Calculated properties

B3LYP-D4/C-PCM gives the 1st TS of Hf-O scission in HfO₂ wet etching (etchant H₃PO₄, water solvent, cluster model Hf(OH)₃-OHf(OH)₃) (2 further explicit waters, etchant at 1 mol/L, a path on which the metal first binds the new group; at this point: Hf-O forms) an internuclear distance of the scissile Hf–O bond to the leaving group of 1.998 Å, a magnitude of the imaginary frequency ν‡ of 110 1/cm, a Hf-O distance (forming bond) of 2.847 Å and an attack angle relative to the bond to the leaving group of 82 degrees.